First-principles data

| Formula | Space group | Theory | Volume [Å³ per atom] |
|---|---|---|---|
| As₂AuSn₄ | No. 2 | r²SCAN+rVV10 | 25.3 |